Calculated properties

With revPBE, we obtain for orthorhombic Hf$_{2}$TaNbC$_{4}$ (space group Imma, #74) (ordered Imma structure with 62% unlike-atom pairs) (remark: doubtful: it includes the strain energy of another functional's geometry) an energy relative to the ordered P2/m structure of 12.99 meV atom⁻¹.